Computed values

| Formula | Space group | Functional | Remark | Highest zone-center phonon frequency [cm⁻¹] |
|---|---|---|---|---|
| CuMg3Si2Y3 | P-62m | PET-MAD-S 1.6 (machine-learned potential) | without LO-TO splitting | 301 |